First-principles data

At the DFT-r2SCAN level, GaCo5 (space group C2/m) shows a B0 of 188 GPa.